Simulation summary

## Zn₃Cr₂V₄C₃ [No. 15]
r²SCAN results
ΔHf: -0.28 eV atom⁻¹